VWO4 (space group Pc) by r2SCAN => DOS within ~0.4 eV of E_F 0.162 states/eV per atom, spin polarization ratio near the Fermi energy -71.03 %, maximum site-projected spin moment 1.763 Bohr magnetons
Cu2Mn2AsSb (space group P4mm, no. 99), neutral vacancy on the manganese sublattice (VMn) (next to 1 As, 4 Cu and 4 Sb), 24-atom cell by PBEsol (remark: not the ground state) => DOS within ~0.4 eV of E_F 0.563 states/eV per atom, spin polarization ratio near the Fermi energy -28.09 %, total magnetization of the cell 25.38 Bohr magnetons, maximum site-projected spin moment 3.557 Bohr magnetons
ordered Zr0.4Ti0.6N (space group R-3m, no. 166) by PBE => DOS within ~0.4 eV of E_F 0.392 states/eV per atom
TiNb2N3 (space group P21/m, no. 11), titanium-site bismuth (BiTi), 1 in 4 by r2SCAN => DOS within ~0.4 eV of E_F 0.330 states/eV per atom
ordered Si2.5Ge1.5C (space group Cm, no. 8) by LDA => DOS within ~0.4 eV of E_F 0.092 states/eV per atom
Pt3NiSi4 (space group Cmc21, no. 36) by PBEsol => DOS within ~0.4 eV of E_F 0.259 states/eV per atom
Ru3Pt (space group Imm2, no. 44) by r2SCAN+rVV10+SOC => DOS within ~0.4 eV of E_F 1.049 states/eV per atom
HfZrTi2Si4 (space group Pm), In substituting for Si (site 3 of 4), 25% In by PBE => DOS within ~0.4 eV of E_F 0.513 states/eV per atom
NbW2MoSe8 (space group Pmm2, no. 25), tungsten-site gallium (GaW) (site 2 of 2), 1 in 4 by PBE+D3(BJ) => DOS within ~0.4 eV of E_F 0.333 states/eV per atom
Pt4Bi7Sb (space group R3, no. 146) by r2SCAN => DOS within ~0.4 eV of E_F 0.309 states/eV per atom, PtBi2–PtSb2 mixing energy (Pa-3 endmembers as reference) 5.411 meV/atom
BeGePAs (space group R3m, no. 160), neutral vacancy on the arsenic sublattice (VAs), 28-atom cell by LDA => DOS within ~0.4 eV of E_F 0.134 states/eV per atom
Ge (space group P63/mmc), Mg substituting for Ge (site 1 of 2), 1 in 36 by LDA => DOS within ~0.4 eV of E_F 0.433 states/eV per atom
ordered W0.875Mo0.125 (space group P-4m2, no. 115) by rSCAN => DOS within ~0.4 eV of E_F 0.406 states/eV per atom
FeCoPtNi (space group Pmmm, no. 47), cobalt-site zinc (ZnCo), 12.5% Zn by PBEsol => DOS within ~0.4 eV of E_F 0.822 states/eV per atom, spin polarization ratio near the Fermi energy -41.87 %, total magnetization of the cell 42.4 Bohr magnetons, maximum site-projected spin moment 2.857 Bohr magnetons
Ge2Si3C3Sn2 (space group R3m, no. 160), germanium-site indium (InGe) (site 2 of 2), 12.5% In by PBE+rVV10L => DOS within ~0.4 eV of E_F 0.120 states/eV per atom
Ni5Te8 (space group P-3m1), I substituting for Te (3-fold site), 12.5% I by LAK => DOS within ~0.4 eV of E_F 0.569 states/eV per atom
CoPtPdNi (space group Pmmm, no. 47) by r2SCAN => DOS within ~0.4 eV of E_F 0.925 states/eV per atom, spin polarization ratio near the Fermi energy -68.74 %, maximum site-projected spin moment 2.291 Bohr magnetons
ordered PtGe0.5Si0.5 (space group P4mm, no. 99), neutral antisite platinum on the germanium sublattice (PtGe), 32-atom cell by PBEsol => DOS within ~0.4 eV of E_F 0.219 states/eV per atom
Ru5Pt (space group P-6m2, no. 187), under +1.5% of biaxial strain in the (0001) plane by PBE => DOS within ~0.4 eV of E_F 0.983 states/eV per atom
La2Pt3AuSi4 (space group C2, no. 5), silicon-site aluminum (AlSi) (site 1 of 2), 1 in 12 by PBE => DOS within ~0.4 eV of E_F 0.401 states/eV per atom
Na2Au (space group I4/mcm, no. 140), sodium-site cadmium (CdNa), 1 in 16 by LDA => DOS within ~0.4 eV of E_F 0.297 states/eV per atom
Sc4Ir7Si6 (space group Im-3m, no. 229), neutral nitrogen interstitial defect (N_i), 34-atom cell by TPSS => DOS within ~0.4 eV of E_F 0.394 states/eV per atom
CoAs (space group Pnma, no. 62), arsenic-site tin (SnAs), 1 in 16 by r2SCAN+rVV10 => DOS within ~0.4 eV of E_F 0.442 states/eV per atom, total magnetization of the cell 4.701 Bohr magnetons, maximum site-projected spin moment 0.678 Bohr magnetons
PdNiGeSi (space group Pmm2, no. 25), germanium-site tin (SnGe), 25% Sn by PBEsol => DOS within ~0.4 eV of E_F 0.304 states/eV per atom